Computed values

MACE-MPA-0 (machine-learned potential) predicts that PtInSi (space group P4/nmm) (+0.75% strain applied along the [110] axis) has a strain energy per atom of 0.224 meV atom⁻¹ and an axial stress under uniaxial loading (tensile positive) of 0.503 GPa. DFT-PBEsol gives MnAu7 (space group Fm-3m) (using the MnRh7 cell parameters) a nearest-neighbor distance averaged over all atoms of 2.663 Å and an Au-site bond length averaged over the 12 nearest neighbours of 2.663 Å. PBEsol+SOC gives PdHg2Zn2 (space group R-3m) a computed energy band gap of 0.00 eV. DFT-HSE06 gives WS3 (space group Pm-3m) a computed energy band gap of 0.00 eV. DFT-HSE06 gives Cu2HgSiSSe3 (space group Cm) a computed direct band gap of 1.096 eV and a median energy of optical transitions of 4.902 eV. DFT-PBEsol predicts that Pb3Si4C2Ge5 (space group R3m) has a formation energy per atom of 0.57 eV per atom. HLE17 predicts that Sb2STe2 (space group P2/m) ([010] axis strained by +2%, remaining dimensions unchanged) has a computed direct band gap of 0.577 eV. MACE-MPA-0 (machine-learned potential) predicts that Co2Ni (space group Pnma) has a formation energy per atom of 0.00 eV per atom. PET-OMAD-S+D3(BJ) (machine-learned potential) predicts that SbAs3Se6 (space group P2_1/m) has a Voigt–Reuss–Hill shear modulus of 14.23 GPa, a Hill-averaged Young's modulus of 38.38 GPa and a Hill-averaged Poisson ratio of 0.349. SOGGA11 predicts that Co3Cu2In (space group C2/m) has a net magnetic moment μ of 0.67 μB/atom. BEEF-vdW gives TiNb9 (space group P4/mmm) an electronic density of states near the Fermi level (within about 0.2 eV) of 1.671 states/eV per atom. DFT-HSE06 gives TlVN2 (space group Fd-3m) a computed direct band gap of 1.318 eV, a Voigt–Reuss–Hill shear modulus of 31.38 GPa, a Hill-averaged Young's modulus of 86.82 GPa, a stiffness matrix element C11 of 150.2 GPa, a stiffness matrix element C12 of 111.4 GPa and a stiffness matrix element C44 of 43.31 GPa. DFT-HSE06 predicts that Cu3PSSe3 (space group Cm) has a volume of 19.9 Å^3/atom. PET-OMAD-S (machine-learned potential) gives NbVO5 (space group Cc) (+2% strain applied along the [010] axis) a volume of 11.3 Å^3/atom. SevenNet-0 (machine-learned potential) gives LiBa2RuO6 (space group Fm-3m) (remark: without LO-TO splitting) a highest optical phonon frequency at Γ of 667 cm⁻¹. DFT-r2SCAN predicts that YZr2N3 (space group I4/mmm) has an electronic density of states near the Fermi level (within about 0.2 eV) of 0.259 states/eV per atom.